Ti2ZrMoSe8, sheet | r²SCAN | length of lattice vector a 6.228 angstrom | b-axis length 7.200 angstrom | geometric thickness (center to center of the outermost atoms) 3.151 angstrom
Ca2AgIn in Fm-3m, (110) surface, 10.5 Å film | HISS | work function 3.25 eV
Co2PdNi in P-6m2, (11-20) surface, 3.8 Å film | r2SCAN+SOC | work function 4.47 eV
LaPdGa in P-6m2, Al dopant on a Ga site (Al_{Ga}), substituted fraction x = 1/12 | TM (remark: doubtful: it includes the strain energy of another functional's geometry) | substitution energy E_sub 0.45 eV
MgCdSeTe in Cc | PET-MAD-S 1.6 (machine-learned potential) | formation enthalpy -0.97 eV atom⁻¹
K5H3F2 in C2/m | PBEsol | V/N 20.1 Å³/atom
MnAlSi in P4/nmm, (001) surface, 11.4 Å film | LDA | work function 4.75 eV
SrPt2Si in P6222, (11-20) surface, 4.1 Å film | HSE06 | theoretical band gap Eg 0.00 eV